DFT (PBEsol) gives the (110) surface plane of Ir3Ni7 (space group C2/m) (film 10.4 angstroms in thickness) a work function of 5.04 eV.
ωB97X predicts that Cu3PS2Se2 (space group Pmn21) has a calculated largest spacing between adjacent energy levels near the Fermi level of 6.162 eV and a calculated HOMO-LUMO gap of 6.162 eV.
r2SCAN meta-GGA predicts that the (11-20) surface plane of Zr2TiVC4 (space group R3m) (film 6.3 angstroms in thickness) has a calculated band-gap energy of 0.00 eV.
r2SCAN meta-GGA predicts that Va(Sc)^{0} (12-fold site) in Sc6RuBi2 (space group P-62m) (27-atom supercell, referenced to the pure elements) has a formation enthalpy of 2.01 eV.
HSE06 hybrid DFT gives Pd(Cd)^{0} in CaPdCd (space group Pnma) (24-atom supercell, referenced to the pure elements) (remark: doubtful: it includes the strain energy of another functional's geometry) a formation enthalpy of -0.16 eV.
r2SCAN meta-GGA gives BaPdPb3 (space group Fmm2) an electronic DOS in a window of about ±0.4 eV centered on the Fermi energy of 0.376 states/eV per atom.
PBEsol+DMFT gives Pb(Cr) in PdCr2Te4 (space group I41/amd) (1/8 substitution) a largest persistent d-electron local moment in the paramagnet of 3.193 μB and a largest unscreened (instantaneous) d-shell local moment of 3.437 μB.
DFT (PBEsol) predicts that CaCu3Si4O12 (space group Im-3) has a maximum local spin moment of 0.623 μB, a Hill-averaged Poisson ratio of 0.230, a longitudinal sound velocity vl (polycrystalline) of 9.635 km/s, a S-wave velocity of the polycrystalline material of 5.706 km/s and an elastic Debye temperature θD of 927.1 K.
r2SCAN meta-GGA gives the (11-20) surface of MgHg3S3Se (space group R3m) (6.3 Å film) a calculated band-gap energy of 1.50 eV.
DSH predicts that Al substituting for C in K2MgC2O6 (space group R-3m) (1 in 8) has a calculated largest spacing between adjacent energy levels near the Fermi level of 5.434 eV, a calculated HOMO-LUMO gap of 2.916 eV and a maximum local spin moment of 0.331 μB.
DFT (PBEsol) gives SrIrZnSn (space group R3m) a formation energy per atom of -0.38 eV/atom.
HSE06 hybrid DFT predicts that Cl(C) in Nb2CN (space group P-6m2) (1/8 substitution) has an electronic DOS in a window of about ±0.4 eV centered on the Fermi energy of 0.271 states/eV per atom.
DFT (PBEsol) predicts that the (010) surface plane of Au4ZnGe (space group Fddd) (film 8.9 angstroms in thickness) has an electronic DOS in a window of about ±0.2 eV centered on the Fermi energy of 0.397 states/eV per atom.
r²SCAN+D3(BJ) gives a 2D form of TiCl2 an IP of 4.37 eV.
HSE06 hybrid DFT gives the (10-10) surface of V3Mo3Si2 (space group R32) (5.8 Å film) (remark: doubtful: it includes the strain energy of another functional's geometry) a γ_surf of 3.08 J m-2.
As measured, Ni3Al (Pm-3m) has a saturation moment per atom of 0.0575 μB (L12). DFT (PBEsol) predicts that L12 Ni3Al has a net spin moment of 0.18 Bohr magnetons per atom.